{"compound": "Fm-3m Cs2ZrCl6(111) on Fm-3m Rb2TeCl6(111)", "method": "r2SCAN+rVV10 with HSE06 band edges", "valence band offset of Cs₂ZrCl₆ with respect to Rb₂TeCl₆ [eV]": -1.42, "conduction band offset of Cs₂ZrCl₆ with respect to Rb₂TeCl₆ [eV]": 0.428}
{"compound": "P4₁2₁2 TeO₂(101)/Fm3̄m GeTe(100) heterointerface", "method": "r2SCAN+rVV10 with HSE06 band edges", "valence band offset of TeO₂ with respect to GeTe [eV]": -3.11, "conduction band offset of TeO₂ with respect to GeTe [eV]": 0.730}
{"compound": "Fm3̄m SrSe(100)/Immm Rb₂PtS₂(001) heterointerface, coincidence cell 2", "method": "r2SCAN+rVV10 with HSE06 band edges", "valence band offset of SrSe with respect to Rb₂PtS₂ [eV]": -2.01, "conduction band offset of SrSe with respect to Rb₂PtS₂ [eV]": -1.48}
{"compound": "P3₁21 AlPO₄(0001)/C2/c Nb₂O₅(100) heterointerface, coincidence cell 2", "method": "r2SCAN+rVV10 with HSE06 band edges", "valence band offset of AlPO₄ with respect to Nb₂O₅ [eV]": -0.425, "conduction band offset of AlPO₄ with respect to Nb₂O₅ [eV]": 3.31}
{"compound": "P2/c ZnWO₄(110)/P4₃2₁2 ZnP₂(001) heterointerface", "method": "r2SCAN+rVV10 with HSE06 band edges", "valence band offset of ZnWO₄ with respect to ZnP₂ [eV]": -2.65, "conduction band offset of ZnWO₄ with respect to ZnP₂ [eV]": -0.430}
{"compound": "P2₁ HfZrO₄(001) [ferroelectric hafnia (100)]/Fm3̄m BaSe(100) heterointerface", "method": "r2SCAN+rVV10 with HSE06 band edges", "valence band offset of HfZrO₄ with respect to BaSe [eV]": -2.14, "conduction band offset of HfZrO₄ with respect to BaSe [eV]": 0.917}
{"compound": "P3̄m1 MgCl₂(0001)/F4̄3m BeS(110) heterointerface", "method": "r2SCAN+rVV10 with HSE06 band edges", "valence band offset of MgCl₂ with respect to BeS [eV]": -1.77, "conduction band offset of MgCl₂ with respect to BeS [eV]": 1.15}
{"compound": "F4̄3m CdS(110)/Fd3̄m Ge(110) heterointerface", "method": "r2SCAN+rVV10 with HSE06 band edges", "valence band offset of CdS with respect to Ge [eV]": -1.90, "conduction band offset of CdS with respect to Ge [eV]": -0.465, "experiment": "the interface of Ge with CdS: valence band offset = 1.75 eV (Ge's edge is the higher, amorphous Ge on cleaved CdS, photoemission), conduction band offset = 0 eV (in size, amorphous Ge on cleaved CdS, photoemission)"}
{"compound": "R3̄ CaMgC₂O₆(101̄4)/P2₁ Te₂O₅(100) heterointerface", "method": "r2SCAN+rVV10 with HSE06 band edges", "valence band offset of CaMgC₂O₆ with respect to Te₂O₅ [eV]": -0.158, "conduction band offset of CaMgC₂O₆ with respect to Te₂O₅ [eV]": 3.71}
{"compound": "Pnma Li₃PO₄(110)/Pna2₁ ZnSiN₂(100) heterointerface, coincidence cell 4", "method": "r2SCAN+rVV10 with HSE06 band edges", "valence band offset of Li₃PO₄ with respect to ZnSiN₂ [eV]": -2.08, "conduction band offset of Li₃PO₄ with respect to ZnSiN₂ [eV]": 1.00}
{"compound": "Fm3̄m SrF₂(110)/Fddd Sc₂Te₃(001) heterointerface", "method": "r2SCAN+rVV10 with HSE06 band edges", "valence band offset of SrF₂ with respect to Sc₂Te₃ [eV]": -6.44, "conduction band offset of SrF₂ with respect to Sc₂Te₃ [eV]": 2.30}
{"compound": "P4₂/mnm TiO₂(100)/P4₂/mnm ZnF₂(101) heterointerface", "method": "r2SCAN+rVV10 with HSE06 band edges", "valence band offset of TiO₂ with respect to ZnF₂ [eV]": 1.67, "conduction band offset of TiO₂ with respect to ZnF₂ [eV]": -1.11}
{"compound": "P4₂/nmc ZrO₂(100)/Fm3̄m BaO(100) heterointerface, coincidence cell 2", "method": "r2SCAN+rVV10 with HSE06 band edges", "valence band offset of ZrO₂ with respect to BaO [eV]": -0.876, "conduction band offset of ZrO₂ with respect to BaO [eV]": 1.59}
{"compound": "Fm3̄m CaO(100)/Fd3̄m Ge(110) heterointerface, coincidence cell 2", "method": "r2SCAN+rVV10 with HSE06 band edges", "valence band offset of CaO with respect to Ge [eV]": -2.56, "conduction band offset of CaO with respect to Ge [eV]": 2.08}
{"compound": "Pnma SrHfO₃(010)/Pnnm FeP₂(101) heterointerface", "method": "r2SCAN+rVV10 with HSE06 band edges", "valence band offset of SrHfO₃ with respect to FeP₂ [eV]": -2.58, "conduction band offset of SrHfO₃ with respect to FeP₂ [eV]": 1.55}
{"compound": "P6₃/mmc GaS(0001)/R3̄m GeSb₂Te₄(0001) heterointerface", "method": "r2SCAN+rVV10 with HSE06 band edges", "valence band offset of GaS with respect to GeSb₂Te₄ [eV]": -1.49, "conduction band offset of GaS with respect to GeSb₂Te₄ [eV]": 0.560}
{"compound": "F4̄3m AlAs(111)B/P2₁/m Zn₃Mo₂O₉(001) heterointerface, coincidence cell 2", "method": "r2SCAN+rVV10 with HSE06 band edges", "valence band offset of AlAs with respect to Zn₃Mo₂O₉ [eV]": 2.09, "conduction band offset of AlAs with respect to Zn₃Mo₂O₉ [eV]": -0.338}
{"compound": "Pnnm FeAs2(010) on Pnma Ca2GeO4(010)", "method": "r2SCAN+rVV10 with HSE06 band edges", "valence band offset of FeAs₂ with respect to Ca₂GeO₄ [eV]": 2.01, "conduction band offset of FeAs₂ with respect to Ca₂GeO₄ [eV]": -2.12}
{"compound": "Fm3̄m RbBr(110)/Fm3̄m K₂Se(110) heterointerface, coincidence cell 2", "method": "r2SCAN+rVV10 with HSE06 band edges", "valence band offset of RbBr with respect to K₂Se [eV]": -2.01, "conduction band offset of RbBr with respect to K₂Se [eV]": 0.392}
{"compound": "P6₃mc BeO(112̄0)/P3̄m1 Ho₂O₂Se(0001) heterointerface", "method": "r2SCAN+rVV10 with HSE06 band edges", "remark": "4f levels left out", "valence band offset of BeO with respect to Ho₂O₂Se [eV]": -2.85, "conduction band offset of BeO with respect to Ho₂O₂Se [eV]": 3.78}
{"compound": "F4̄3m ZnTe(110)/Pn3̄m Cu₂O(110) heterointerface", "method": "r2SCAN+rVV10 with HSE06 band edges", "valence band offset of ZnTe with respect to Cu₂O [eV]": 0.0411, "conduction band offset of ZnTe with respect to Cu₂O [eV]": 0.123}
{"compound": "Fm3̄m NaF(100)/Fm3̄m MgO(100) heterointerface", "method": "r2SCAN+rVV10 with HSE06 band edges", "valence band offset of NaF with respect to MgO [eV]": -2.95, "conduction band offset of NaF with respect to MgO [eV]": -0.807}
{"compound": "Fm3̄m SrO(100)/P4/nmm SnO(001) heterointerface", "method": "r2SCAN+rVV10 with HSE06 band edges", "valence band offset of SrO with respect to SnO [eV]": -0.890, "conduction band offset of SrO with respect to SnO [eV]": 3.64}
{"compound": "I4̄2d CuGaS₂(101)/P4̄m2 AlInP₂(100) [zincblende (110)] heterointerface", "method": "r2SCAN+rVV10 with HSE06 band edges", "valence band offset of CuGaS₂ with respect to AlInP₂ [eV]": 0.0142, "conduction band offset of CuGaS₂ with respect to AlInP₂ [eV]": 0.0110}